Computed values

Calculations on the neutral K_Cs defect in CsKO (No. 12) (36-atom simulation cell, with respect to the elemental phases) with r²SCAN (remark: doubtful: it relaxed to a cell whose proportions differ from the given one's by over 8%) yield a formation energy of 0.1 eV.
Calculations on the neutral V_Co defect in ScCo2C (No. 180) (36-atom simulation cell, with respect to the elemental phases) with vdW-DF-cx (remark: doubtful: it includes the strain energy of another functional's geometry) yield a formation energy of 1.6 eV.
With LDA, we obtain for a neutral Ni vacancy in Rb2Co2NiS4 (Fmmm) (36-atom cell, from the pure elements) (remark: doubtful: it includes the strain energy of another functional's geometry) a formation energy of 2.0 eV.
With rVV10, we obtain for the neutral V_Te defect (next to 3 Ga) in Ga2AlTe3 (No. 12) (36-atom simulation cell, with respect to the elemental phases) a formation energy of 2.2 eV.